DFT results

beta-magnesium molybdate
functional: r2SCAN meta-GGA
ΔEf: -2.49 eV per atom
measured: formation enthalpy -329.9 kcal/mol (298 K)

Th2Rh9B6 (P6/mmm)
functional: r2SCAN meta-GGA
ΔEf: -0.72 eV per atom

CdCO3 (Pnma)
functional: r2SCAN meta-GGA
ΔEf: -1.42 eV per atom
measured: CdCO3 (R-3c): formation enthalpy -751 kJ/mol, or -1.56 eV/atom (298 K)

α-NaAlO2 (R-3m)
functional: r2SCAN meta-GGA
ΔEf: -2.81 eV per atom
measured: NaAlO2 (Pna21): formation enthalpy -273 kcal/mol, or -2.96 eV/atom (298 K)

triclinic NH3S2Cl2 (P1, #1)
functional: r2SCAN+D4
ΔEf: -0.35 eV per atom

orthorhombic ScVBO4 (Pnma, #62)
functional: r2SCAN meta-GGA
ΔEf: -3.00 eV per atom

cubic NaCu3Nb4O12 (Im-3, #204)
functional: r2SCAN meta-GGA
ΔEf: -2.26 eV per atom

tetragonal BaNiCuP2 (I-4m2, #119)
functional: r2SCAN meta-GGA
ΔEf: -0.74 eV per atom

rhombohedral SrNiTi2O6 (R3, #146)
functional: r2SCAN+U
ΔEf: -2.90 eV per atom

BaTiS3 (Cmc21)
functional: r2SCAN meta-GGA
ΔEf: -1.95 eV per atom

Cs2PbSnBi2 (P3m1)
functional: HSE06 hybrid DFT
ΔEf: -0.31 eV per atom

La2Ir2In (P4/mbm)
functional: r2SCAN meta-GGA
ΔEf: -0.71 eV per atom

rhombohedral Pt3RhTe6 (R3m, #160)
functional: r2SCAN+rVV10
ΔEf: -0.42 eV per atom

tetragonal TiCrFe4Si2 (I41/amd, #141)
functional: DFT (PBE)
ΔEf: -0.48 eV per atom

hexagonal HgWTe2 (P-6m2, #187)
functional: r2SCAN+D4
ΔEf: -0.04 eV per atom

monoclinic Ti2Nb3 (C2/m, #12)
functional: DFT (PBE)
ΔEf: 0.06 eV per atom